Calculated properties

Q: What does DFT (r2SCAN) give for Pt$_{2}$AgIn$_{4}$ (space group R$\bar{3}$m)?
A: The L* (CIELAB colour) is 83, the a* value is -2, the colour coordinate b* is 11 and the CIELAB chroma C* is 12.

Q: What does DFT (r2SCAN) give for La2Cu (space group I4/mmm)?
A: The L* (CIELAB colour) is 83, the a* value is 0.00, the colour coordinate b* is 4 and the CIELAB chroma C* is 4.

Task: estimate the DFT (r2SCAN) result for Nb14RhSn (space group Cmmm).
Answer: L* (CIELAB colour) 82, a* value 1, colour coordinate b* 6 and CIELAB chroma C* 6

Task: estimate the r²SCAN+rVV10 result for Ca4ScSe5 (space group I4/mmm).
Answer: L* (CIELAB colour) 45, a* value 0.00, colour coordinate b* -9 and CIELAB chroma C* 9

Task: estimate the DFT (r2SCAN) result for PdPt$_{9}$In$_{2}$ (space group P4/mmm).
Answer: L* (CIELAB colour) 85, a* value -1, colour coordinate b* 6 and CIELAB chroma C* 6

Task: estimate the r²SCAN+rVV10 result for La4P3S (space group Cmmm).
Answer: L* (CIELAB colour) 61, a* value -1, colour coordinate b* 1 and CIELAB chroma C* 2

Q: What does DFT (r2SCAN) give for ScHfCu$_{2}$ (space group Fm$\bar{3}$m)?
A: The L* (CIELAB colour) is 71, the a* value is -2, the colour coordinate b* is 9 and the CIELAB chroma C* is 9.

Q: What does DFT (r2SCAN) give for TiTaRhIr (space group I$\bar{4}$m2)?
A: The L* (CIELAB colour) is 79, the a* value is -4, the colour coordinate b* is -1 and the CIELAB chroma C* is 4.

Q: What does DFT (r2SCAN) give for Zr$_{3}$Ru$_{4}$P$_{4}$ (space group Immm)?
A: The L* (CIELAB colour) is 75, the a* value is 3, the colour coordinate b* is 0.00 and the CIELAB chroma C* is 3.

Q: What does DFT (r2SCAN) give for Sc$_{2}$Rh$_{2}$Ga$_{3}$ (space group C2/m)?
A: The L* (CIELAB colour) is 74, the a* value is 2, the colour coordinate b* is 1 and the CIELAB chroma C* is 2.

Task: estimate the DFT (r2SCAN) result for La$_{2}$InGa$_{3}$ (space group Fmmm).
Answer: L* (CIELAB colour) 72, a* value 2, colour coordinate b* -4 and CIELAB chroma C* 4

Q: What does DFT (r2SCAN) give for ZrPd6Ag (space group P4/mmm)?
A: The L* (CIELAB colour) is 80, the a* value is -1, the colour coordinate b* is -3 and the CIELAB chroma C* is 3.